Simulation summary

With PBEsol ΔSCF on r2SCAN+rVV10 geometries, we obtain for a surface Ir atom (bonded to 9 Ir, and to S of the adsorbate; 1.1 Å below the adsorbate-free surface's top heavy atom) beside intact adsorbed EtSH on Ir(111) slab with a p(2×2) array of O adatoms in threefold fcc positions (¼ monolayer) (surface concentration Γ = 0.98 nm⁻²) (remark: its lab check passed, but had no case like this) an Ir 4f7/2 core-level binding energy (CLBE, Fermi-level reference, aligned to one measured peak) of 60.52 eV and an Ir 4f7/2 CLS relative to the substrate component of -0.29 eV.